We ran r²SCAN+rVV10 on Se7 Y5 (C2/m) and found that its interband ε2 (0.5 eV) is 2.8, its interband ε2 (0.75 eV) is 4.2, its interband ε2 (1 eV) is 4.1, its interband ε2 (1.25 eV) is 3.4, its interband ε2 (1.5 eV) is 2.0 and its interband ε2 (2 eV) is 0.72.

We ran r2SCAN on Nb4GeC2Sb (P-6m2) and found that its interband ε2 (0.5 eV) is 40, its interband ε2 (0.75 eV) is 34, its interband ε2 (1 eV) is 30, its interband ε2 (1.25 eV) is 36, its interband ε2 (1.5 eV) is 32 and its interband ε2 (2 eV) is 21.

We ran r2SCAN on Ga4 Ni1 Pd3 Sr2 (P-4m2) and found that its interband ε2 (3 eV) is 4.9 and its interband ε2 (5 eV) is 4.2.

When Cu4 La3 Pd4 (Immm) is calculated with r2SCAN, the interband ε2 (3 eV) is 14 and the interband ε2 (5 eV) is 6.5.

We ran r2SCAN on Sn1 Ti2 (Cmcm) and found that its interband ε2 (0.5 eV) is 44, its interband ε2 (0.75 eV) is 41, its interband ε2 (1 eV) is 34, its interband ε2 (1.25 eV) is 28, its interband ε2 (1.5 eV) is 27 and its interband ε2 (2 eV) is 20.

We ran r2SCAN on Ga1 Mg2 Ni3 (R-3m) and found that its interband ε2 (0.5 eV) is 89, its interband ε2 (0.75 eV) is 83, its interband ε2 (1 eV) is 60, its interband ε2 (1.25 eV) is 37, its interband ε2 (1.5 eV) is 28 and its interband ε2 (2 eV) is 13.

We ran r2SCAN on ordered Hf0.5Ti0.5 (Cmcm) and found that its interband ε2 (3 eV) is 15 and its interband ε2 (5 eV) is 6.8.

When NiRhGaAl (Pmmm) is calculated with r2SCAN, the interband ε2 (3 eV) is 9.4 and the interband ε2 (5 eV) is 7.1.